Calculated properties

| Crystal | Symmetry | Method | Remark | Result | experiment |
|---|---|---|---|---|---|
| hexagonal SrZn<sub>5</sub> | P6/mmm, hexagonal | PBEsol | - | density 6.463 g/cm³; mean distance to the nearest neighbour 2.698 Å; lattice constant a 5.424 Å; lattice constant c 4.180 Å; mean distance from Zn to its 6 nearest neighbours 2.632 Å | a = 5.549, c = 4.283 Å (D2d) |
| Fe$_8$W$_2$MoTi | P3m1 | LDA | - | density 11.62 g/cm³; mean distance to the nearest neighbour 2.391 Å; lattice constant a 4.602 Å; lattice constant c 7.470 Å; mean distance from Mo to its 16 nearest neighbours 2.718 Å; mean distance from W to its 16 nearest neighbours 2.719 Å | - |
| ScGa3Al4N8 | R-3m | PBE | - | density 5.271 g/cm³; mean distance to the nearest neighbour 2.074 Å; lattice constant a 5.944 Å; lattice constant c 14.64 Å; mean distance from Sc to its 6 nearest neighbours 2.179 Å; mean distance from Ga to its 6 nearest neighbours 2.141 Å | - |
| rhombohedral YLuS<sub>3</sub> | R32, rhombohedral | r2SCAN | - | density 4.865 g/cm³; mean distance to the nearest neighbour 2.680 Å; lattice constant a 6.810 Å; lattice constant c 18.36 Å; mean distance from S to its 4 nearest neighbours 2.719 Å | - |
| spinel iron orthogermanate | - | LDA | - | density 5.854 g/cm³; mean distance to the nearest neighbour 1.860 Å; lattice constant a 8.260 Å; mean distance from Ge to its 4 nearest neighbours 1.775 Å | density = 5.51 g/cm³ (brunogeierite, calculated from X-ray cell), a = 8.411 Å (spinel, normal spinel) |
| rhombohedral Sc<sub>3</sub>InGa<sub>2</sub>Al<sub>2</sub>O<sub>12</sub> | R3, rhombohedral | PBE | - | density 4.940 g/cm³; mean distance to the nearest neighbour 1.960 Å; lattice constant a 5.194 Å; lattice constant c 27.41 Å; mean distance from In to its 6 nearest neighbours 2.203 Å; mean distance from Sc to its 6 nearest neighbours 2.138 Å | - |
| tetragonal AlBP<sub>2</sub> | P-4m2, tetragonal | LDA | - | density 2.691 g/cm³; mean distance to the nearest neighbour 2.096 Å; mean distance from B to its 4 nearest neighbours 2.030 Å; mean distance from Al to its 4 nearest neighbours 2.297 Å | - |
| trigonal KRbHg<sub>7</sub> | P3m1, trigonal | PBEsol | - | density 9.966 g/cm³; mean distance to the nearest neighbour 3.124 Å; lattice constant c 6.435 Å; mean distance from Rb to its 18 nearest neighbours 3.824 Å; mean distance from K to its 18 nearest neighbours 3.818 Å | - |
| orthorhombic Hf<sub>4</sub>Zr<sub>2</sub>Ni<sub>3</sub>Pt<sub>3</sub>Ge<sub>6</sub> | Pmm2, orthorhombic | PBEsol | - | density 10.90 g/cm³; mean distance to the nearest neighbour 2.571 Å; lattice constant a 4.200 Å; lattice constant b 4.205 Å; lattice constant c 18.06 Å; mean distance from Zr to its 4 nearest neighbours 2.569 Å | - |
| tetragonal In<sub>5</sub>Sb<sub>3</sub> | I4/mmm, tetragonal | PBE | - | density 7.006 g/cm³; mean distance to the nearest neighbour 3.334 Å; lattice constant a 8.172 Å; lattice constant c 6.668 Å; mean distance from In to its 10 nearest neighbours 3.335 Å; mean distance from Sb to its 10 nearest neighbours 3.335 Å | - |
| orthorhombic Zn<sub>3</sub>TeO<sub>2</sub> | Cmc2<sub>1</sub>, orthorhombic | PBE | - | density 5.955 g/cm³; mean distance to the nearest neighbour 2.140 Å; lattice constant a 10.98 Å; lattice constant b 6.202 Å; lattice constant c 5.827 Å; mean distance from Te to its 4 nearest neighbours 2.682 Å | - |
| monoclinic Li<sub>4</sub>Sc<sub>2</sub>TaNbS<sub>8</sub> | C2/m, monoclinic | PBE | - | density 3.968 g/cm³; mean distance to the nearest neighbour 2.539 Å; lattice constant a 12.29 Å; lattice constant b 7.000 Å; lattice constant c 8.785 Å; β of the conventional cell 134.1 ° | - |
| monoclinic Al<sub>4</sub>N<sub>2</sub>SbP | Pm, monoclinic | r2SCAN | - | density 3.704 g/cm³; mean distance to the nearest neighbour 2.064 Å; lattice constant a 5.806 Å; lattice constant b 3.528 Å; lattice constant c 6.319 Å; β of the conventional cell 90.91 ° | - |
| Ni8As6BiSb | Fmm2 | PBE | - | density 8.298 g/cm³; mean distance to the nearest neighbour 2.455 Å; lattice constant a 7.471 Å; lattice constant b 10.24 Å; lattice constant c 13.08 Å; mean distance from Bi to its 6 nearest neighbours 2.687 Å | - |
| Hf2CN | P4/mmm | PBE | - | density 13.04 g/cm³; mean distance to the nearest neighbour 2.300 Å; mean distance from N to its 6 nearest neighbours 2.302 Å; mean distance from C to its 6 nearest neighbours 2.302 Å | - |
| monoclinic Ba<sub>4</sub>Ge<sub>2</sub>Se<sub>4</sub>Te<sub>3</sub>S | Pm, monoclinic | r2SCAN | - | density 5.026 g/cm³; mean distance to the nearest neighbour 2.651 Å; lattice constant a 7.308 Å; lattice constant b 7.251 Å; lattice constant c 9.345 Å; β of the conventional cell 108.0 ° | - |
| BaSi2 | I41/amd | PBEsol | - | density 4.324 g/cm³; mean distance to the nearest neighbour 2.657 Å; lattice constant a 4.597 Å; lattice constant c 14.07 Å; mean distance from Si to its 3 nearest neighbours 2.502 Å | BaSi2 (orthorhombic BaSi2 type, Pnma): density = 3.68 g/cm³ |
| monoclinic Zr<sub>2</sub>SnMoTe<sub>8</sub> | P2/m, monoclinic | rVV10 | not the ground state | density 6.255 g/cm³; mean distance to the nearest neighbour 2.871 Å; lattice constant a 7.277 Å; lattice constant b 3.884 Å; lattice constant c 13.56 Å; β of the conventional cell 100.9 ° | - |
| cubic MgCdIn<sub>4</sub>O<sub>8</sub> | F-43m, cubic | PBE | - | density 6.175 g/cm³; mean distance to the nearest neighbour 2.159 Å; lattice constant a 9.200 Å; mean distance from Mg to its 4 nearest neighbours 2.094 Å; mean distance from Cd to its 4 nearest neighbours 2.198 Å | - |
| tetragonal Cs<sub>2</sub>HI | P4/mbm, tetragonal | PBE | - | density 3.662 g/cm³; mean distance to the nearest neighbour 3.316 Å; lattice constant a 9.021 Å; lattice constant c 4.388 Å; mean distance from H to its 4 nearest neighbours 3.087 Å | - |
| triclinic GaAl<sub>2</sub>PSbAs | P1, triclinic | r2SCAN | - | density 4.067 g/cm³; mean distance to the nearest neighbour 2.435 Å; lattice constant a 7.047 Å; lattice constant b 7.054 Å; lattice constant c 7.059 Å; mean distance from As to its 4 nearest neighbours 2.468 Å | - |
| monoclinic Co<sub>4</sub>IrPtNi<sub>2</sub>Si<sub>8</sub> | Cm, monoclinic | PBEsol | - | density 8.128 g/cm³; mean distance to the nearest neighbour 2.280 Å; lattice constant a 10.40 Å; lattice constant b 6.501 Å; lattice constant c 7.786 Å; β of the conventional cell 131.5 ° | - |
| Cd4Hg4Te7Se | P3m1 | PBEsol | - | density 6.850 g/cm³; mean distance to the nearest neighbour 2.765 Å; lattice constant a 9.126 Å; lattice constant c 7.476 Å; mean distance from Te to its 4 nearest neighbours 2.816 Å; mean distance from Se to its 4 nearest neighbours 2.676 Å | - |
| tetragonal HfGeTiSiO<sub>8</sub> | I-4m2, tetragonal | PBEsol | - | density 5.772 g/cm³; mean distance to the nearest neighbour 1.781 Å; lattice constant a 6.511 Å; lattice constant c 6.176 Å; mean distance from Si to its 4 nearest neighbours 1.663 Å; mean distance from Ti to its 4 nearest neighbours 1.788 Å | - |